Computed values

| Crystal | Space group | Theory | Result | lab value |
|---|---|---|---|---|
| Mn₃(TeO₃)₄ | P1̄ | r²SCAN+U | mass per unit volume 5.63 g cm⁻³ | - |
| KMo₄O₁₂ | Cmm2 | r²SCAN+rVV10 | atomic volume 15.4 A^3/atom | - |
| Na₂RuIrO₆ | C2/m | r²SCAN+rVV10 | atomic volume 10.9 A^3/atom | - |
| EuIrGe | Pnma | r²SCAN | atomic volume 19.7 A^3/atom | - |
| Ba3MgTaNbO9 | P3m1 | r²SCAN | atomic volume 13.7 A^3/atom | - |
| Cs2NbVSe6 | Cm | r²SCAN | calculated energy gap 0.14 eV | - |
| CeAu₄Bi | F4̄3m | r²SCAN | heat of formation -0.45 eV atom⁻¹ | - |
| BaSrCrF6 | Pmmm | HSE06 | heat of formation -3.46 eV atom⁻¹ | - |
| RbNa₂H₃ | Immm | r²SCAN | mass per unit volume 2.03 g cm⁻³; ΔE vs. competing phases 14 meV/atom; E_coh 1.91 eV atom⁻¹ | - |
| Ta5C2PS2 | P3m1 | r²SCAN | magnetization M 0.00 Bohr magnetons per atom | - |
| Cs₃AcV₂O₈ | P3̄m1 | r²SCAN | magnetization M 0.00 Bohr magnetons per atom | - |
| CsLiAu2S2 | Cccm | PBEsol | magnetization M 0.00 Bohr magnetons per atom | - |
| N₂S₃O | P2₁ | r²SCAN+D4 | calculated Eg^dir 2.10 eV | - |
| ReP | P2₁3 | PBE | shear modulus G 60 GPa; elastic modulus (E) 162 GPa | - |
| ZnCo₄Fe₃O₈ | Pmm2 | r²SCAN | magnetization M 0.00 Bohr magnetons per atom | - |
| CoAl₂CrO₆ | R3 | PBE | magnetization M 0.00 Bohr magnetons per atom | - |
| Cs₃Ge₂Cl₉ | P3m1 | HSE06 | calculated Eg^dir 2.50 eV | - |
| IrBeB | P6₃mc | r²SCAN | heat of formation -0.26 eV atom⁻¹ | - |
| CsAs₂F₇ | C2/m | r²SCAN | magnetization M 0.00 Bohr magnetons per atom | - |
| AgSbBr₄ | P2/m | r²SCAN+rVV10 | heat of formation -0.55 eV atom⁻¹ | - |
| La₂NiAu | P2₁/m | r²SCAN | atomic volume 25.5 A^3/atom | - |
| Cs₂LiInF₆ | R3̄m | r²SCAN | atomic volume 17.0 A^3/atom | - |
| LaTaO₄ | P2/c | HSE06 | calculated Eg^dir 5.84 eV; mass per unit volume 7.72 g cm⁻³ | - |
| 15R-ZnS | R3m | HSE06 | calculated Eg^dir 3.46 eV | ZnS (sphalerite, F-43m): band gap = 3.6 eV |
| Sr3Mg9As8 | P-3m1 | r²SCAN | calculated energy gap 1.42 eV | - |
| Y₂FeNi₆ | R3̄m | r²SCAN | maximum on-site magnetic moment 2.98 Bohr magnetons; spontaneous magnetization 0.00 T; abs((N_↑ − N_↓)/(N_↑ + N_↓)) at EF 0.0 %; ferromagnetic stabilization energy relative to the lowest competing magnetic order -9 meV per magnetic atom | - |
| V₆O₅F₂ | R3̄m | r²SCAN+U+rVV10 | atomic volume 10.4 A^3/atom | - |
| BaB₅C | P4mm | PBE | mass per unit volume 4.65 g cm⁻³; ΔE vs. competing phases 127 meV/atom; E_coh 6.11 eV atom⁻¹; DOS at EF 0.12 per eV per atom | - |
| Ba₃In₂O₅Cl₂ | I4/mmm | r²SCAN+rVV10 | mass per unit volume 5.88 g cm⁻³; E_coh 5.00 eV atom⁻¹ | - |
| BaBiO₂Br | P4/mmm | r²SCAN+rVV10 | heat of formation -2.06 eV atom⁻¹ | - |
| Sr₂FeInO₅ | Ima2 | HSE06 | calculated Eg^dir 3.01 eV | - |
| LaY₃P₄ | R3̄m | r²SCAN+rVV10 | ΔE vs. competing phases 16 meV/atom; E_coh 5.78 eV atom⁻¹; DOS at EF 0.08 per eV per atom | - |